Simulation summary

## tetragonal NbPd₈ (I4/mmm, tetragonal)
r²SCAN results
energy width ΔE of the hyperbolic window: 0.00 eV
mean ε2 over 800–2500 nm (interband only, no Drude term): 45